Computed values

crystal & space group & case & theory & remark & result \\
\hline
SrMg2Cu2Sn2 & R-3m & In-on-Mg substitution (InMg), 1/8 substitution & DFT-LDA & doubtful: it includes the strain energy of another functional's geometry & substitution energy 0.52 eV \\
Rh4Sn3As & Pm & Pt-on-Rh substitution (PtRh) (next to 1 As, 2 Rh and 5 Sn), 1/16 substitution & PET-OMat-S (machine-learned potential) & - & substitution energy -0.15 eV \\
Co2NiCu3 & P3m1 & - & DFT (PBEsol) & - & bulk modulus 197 GPa \\
SiO2 & C2 & Sb-on-Si substitution (SbSi) (site 4 of 4), Sb doping level: 25% & r2SCAN meta-GGA & - & net spin moment of the cell 1 μB; largest spin moment on one atom 0.222 μB \\
Nb3ReSe8 & Cm & - & r2SCAN meta-GGA & - & density of states within about 0.4 eV of the Fermi level 0.271 states/eV per atom; spin polarisation near the Fermi level -25.57 %; largest spin moment on one atom 0.533 μB \\
Ba2ScBiO6 & R-3 & - & r2SCAN meta-GGA & doubtful & hole mass (harmonic mean over directions) 1.161 m_e \\
ordered ZrNbTa2Si1.5Ge0.5 & I4mm & - & GAM & - & formation energy -0.67 eV/atom \\
Ba2TaRuO6 & Fm-3m & - & r2SCAN+D3(BJ) & - & density of states within about 0.4 eV of the Fermi level 0.296 states/eV per atom; spin polarisation near the Fermi level -83.54 %; largest spin moment on one atom 0.680 μB \\